Calculated properties

## Ba3SiAlSn2 (Imm2)
r2SCAN results
mean atomic volume: 34.6 A^3/atom

## Co2PtAl3 (Cmmm)
r2SCAN+rVV10 results
mean atomic volume: 12.3 A^3/atom

## Ru3PtAl4 (R-3m)
PBEsol results
mean atomic volume: 13.3 A^3/atom

## LiLuNiGe (F-43m)
r2SCAN results
mean atomic volume: 14.6 A^3/atom

## Ir6SnGe (I-42m)
PBEsol results
mean atomic volume: 14.8 A^3/atom

## Ag8In2SnPbSb4 (Cmmm)
PBEsol results
mean atomic volume: 22.4 A^3/atom

## Co2FeNi3 (P4/mmm)
LDA results
mean atomic volume: 10.1 A^3/atom

## Na2IrF6 (P-31m), at 5 GPa
HSE06 results
mean atomic volume: 12.4 A^3/atom

## ordered AlSb0.6As0.4 (C2)
r2SCAN results
mean atomic volume: 26.7 A^3/atom

## Li4CrFe3O8 (P2/m), -0.8% biaxial strain in the (001) plane
r2SCAN results
mean atomic volume: 8.9 A^3/atom

## Co2Cu5Ni5 (C2/m)
r2SCAN results
mean atomic volume: 11.0 A^3/atom

## Cd8SeS3Te4 (Pm), at 2 GPa
PBEsol results
mean atomic volume: 28.6 A^3/atom

## Sn3Si3C8 (R3m), at 3 GPa
r2SCAN results
mean atomic volume: 12.0 A^3/atom

## In4AlP3As2 (Imm2)
PBEsol results
mean atomic volume: 25.3 A^3/atom

## Cu3VSe4 (Imm2)
MACE-MPA-0 (machine-learned potential) results
mean atomic volume: 22.2 A^3/atom

## SbGaSeTe2 (R3m), at 4 GPa
rev-vdW-DF2 results
mean atomic volume: 25.7 A^3/atom